DFT results

formula; symmetry; system; functional; remark; formation enthalpy [eV per atom]; expt.
La4RuCu2Au; Pmm2, #25; -; SG4; -; -0.27; -
TaNb6C2N5; P-6m2, #187; -; r2SCAN meta-GGA; -; -1.05; -
Pt4Pd5Zn4; I4/m; -; HSE06 hybrid DFT; doubtful: it includes the strain energy of another functional's geometry; -0.51; -
Mg4In3Ga2; C2/m, #12; -; vdW-DF-C09; doubtful: it includes the strain energy of another functional's geometry; -0.09; -
BaAuAl2Ge; I4mm; -; HSE06 hybrid DFT; doubtful: it includes the strain energy of another functional's geometry; -0.58; -
Li3MgW2Pd18; I4mm, #107; -; DFT (PBEsol); -; -0.24; -
RbKCu2H4; F-43m; -; DFT (PBEsol); -; -0.12; -
SrHfPt; P4/nmm, #129; -; r2SCAN meta-GGA; -; -0.80; -
ZnSe; R3m; -; mBEEF; doubtful: it includes the strain energy of another functional's geometry; -0.74; ZnSe (stilleite, F-43m): formation enthalpy -0.845 eV/atom
V4Ni5; I4/mmm, #139; -; r2SCAN meta-GGA; -; -0.13; -
Na4Zn2TiSnS2Se6; Cm, #8; -; HSE06 hybrid DFT; -; -0.98; -
Y2RhAl4Ge2; I4/mmm, #139; -; r²SCAN+rVV10; -; -0.84; -
WNi5PtCu5; Cm, #8; -; SevenNet-l3i5 (machine-learned potential); -; -0.06; -
Ca5RhPd4; P4/mmm, #123; -; HSE06 hybrid DFT; doubtful: it includes the strain energy of another functional's geometry; -0.67; -
AgAuCu2In8; I4/mmm, #139; -; HSE06 hybrid DFT; -; -0.10; -
ZrS2; R-3m; sheet, 1 layer; rVV10; -; -1.62; -
LaRhBN; P4/nmm, #129; -; MS0; doubtful: it includes the strain energy of another functional's geometry; -1.16; -
HfTi2Te6; P-31m, #162; nanosheet, 1L nanosheet; rVV10; -; -0.55; -
Pd2ZnIn; Fm-3m, #225; -; r²SCAN+D3(BJ); -; -0.57; -
Y6Sn3N2; I4/mmm, #139; -; SevenNet-0 (machine-learned potential); -; -1.11; -
Mg3IrAu2; P4/mmm, #123; -; MS0; doubtful: it includes the strain energy of another functional's geometry; -0.55; -
MgPt5Pd2; I4/mmm, #139; -; DFT (PBEsol); -; -0.32; -
CaIrGaAl; R3m, #160; -; vdW-DF-cx; doubtful: it includes the strain energy of another functional's geometry; -0.56; -
Co2Pt; Pnma, #62; -; mBEEF; doubtful: it includes the strain energy of another functional's geometry; -0.19; -
Lu3Ni2PdPb3; P-62m, #189; -; MS-PBEl; doubtful: it includes the strain energy of another functional's geometry; -0.51; -
Ca3PdNi; P21/m; -; PET-OMat-S (machine-learned potential); -; -0.37; -
MgSiO3; Cm, #8; -; DFT-LDA; doubtful: it includes the strain energy of another functional's geometry; -2.87; Mg2Si2O6 (enstatite, Pbca): formation enthalpy -3089.4 kJ/mol (298 K)
Sc2AsSe; P63/mmc; -; LAK; doubtful: it includes the strain energy of another functional's geometry; -1.59; -
ZrTa2WC4; R3m; -; OFR2; doubtful: it includes the strain energy of another functional's geometry; -0.61; -
Y2IrGa3; P6_3/mmc, #194; -; r2SCAN meta-GGA; -; -0.83; -
CrTiHfN3; P3m1, #156; -; DFT (PBEsol); not the ground state; -1.41; -
ordered In0.4Al0.6P; R3m, #160; -; DFT (PBEsol); -; -0.40; -